Computed values

At the DFT (PBE) level, ZrCrS$_2$ (Pmm2) (on the lattice of ZrWS2) shows an average nearest-neighbour interatomic distance of 2.531 Å and a mean distance between the chromium site and the 6 closest atoms of 2.510 Å.
According to GFN1-xTB (tight binding), In2AlP3 (P3m1) has a volume per atom of 24.7 Å3/atom.